DFT results

| Compound | Case | Theory | Remark | Result |
|---|---|---|---|---|
| an O vacancy near the interface of amorphous Al2O3 on amorphous InGa3Zn2O8 | 5.0 Å into the amorphous InGa3Zn2O8 from interface 2, at a site bonded to 2 Ga + 2 Zn | HISS | one site in one model; the glass itself may hold the carrier; not converged with the cell's size; a lower structure may be missing; the same calculation in HSE06 missed its lab check | (+2/0) charge transition level above the a-InGa3Zn2O8 VBM 3.60 eV |
| substitutional N on an O site near the amorphous HfO2/amorphous InGa3Zn2O8 interface | a-InGa3Zn2O8 side of interface 1, d = 6.4 Å | TASK | one site in one model; the same calculation in HSE06 missed its lab check | (0/-1) charge transition level above the a-InGa3Zn2O8 VBM 1.04 eV |